Within PBEsol, FeBi2SnO6 in Cm (remark: not the ground state) is found to have a D(E) averaged from about 0.2 eV below to about 0.2 eV above E_F of 0.277 states/eV per atom, a degree of spin polarisation around E_F of -79.56 % and a maximum local spin moment of 3.645 μB.
Within PBE, C1 Cr2 Hf1 N2 in I4/mmm (remark: not the ground state) is found to have a D(E) averaged from about 0.2 eV below to about 0.2 eV above E_F of 0.610 states/eV per atom, a degree of spin polarisation around E_F of 60.88 % and a maximum local spin moment of 2.230 μB.
ordered PbSi₀.₅Ge₁.₅ in Cm (uniaxially strained by +3.6% along [001]) was studied in PBEsol, where its D(E) averaged from about 0.2 eV below to about 0.2 eV above E_F equals 0.118 states/eV per atom, its strain energy equals 5.414 meV per atom and its uniaxial stress (tension positive) equals 1.850 GPa.
Within LDA, Sn4ZnSe5 in I4/mmm (at 2 GPa) is found to have a D(E) averaged from about 0.2 eV below to about 0.2 eV above E_F of 0.111 states/eV per atom.
Ga5Sb4Bi in I-4m2 (on the lattice of In5Sb4Bi) was studied in PBE (remark: doubtful), where its D(E) averaged from about 0.2 eV below to about 0.2 eV above E_F equals 0.108 states/eV per atom.
Co1 Cu2 Sn1 in Fm3̄m (external pressure of 8 GPa) was studied in TPSS, where its D(E) averaged from about 0.2 eV below to about 0.2 eV above E_F equals 0.670 states/eV per atom, its ⟨v_F⟩ equals 4.239 10⁵ m/s, its degree of spin polarisation around E_F equals -38.88 % and its maximum local spin moment equals 0.912 μB.
Within AM05, Nb1 O6 Sr2 Zr1 in P4/mmm (external pressure of 10 GPa) is found to have a D(E) averaged from about 0.2 eV below to about 0.2 eV above E_F of 0.193 states/eV per atom.
Al5 Co2 Ru3 in C2/m was studied in PBE, where its D(E) averaged from about 0.2 eV below to about 0.2 eV above E_F equals 0.616 states/eV per atom.
Within PBEsol, ordered Zr₀.₅Ti₀.₅Ge in Pmmn (external pressure of 9 GPa) is found to have a D(E) averaged from about 0.2 eV below to about 0.2 eV above E_F of 0.368 states/eV per atom.
Within LDA, Bi1 Pb1 in R3̄m (remark: doubtful) is found to have a D(E) averaged from about 0.2 eV below to about 0.2 eV above E_F of 0.657 states/eV per atom.
Within LDA, Ag1 In2 Sn2 in I4/mmm (+2% strain along the [110] axis, no transverse cell relaxation) is found to have a D(E) averaged from about 0.2 eV below to about 0.2 eV above E_F of 0.411 states/eV per atom.
Within BLYP, Hf1 Mo1 N2 in P6̄m2 is found to have a D(E) averaged from about 0.2 eV below to about 0.2 eV above E_F of 0.632 states/eV per atom and a ⟨v_F⟩ of 2.752 10⁵ m/s.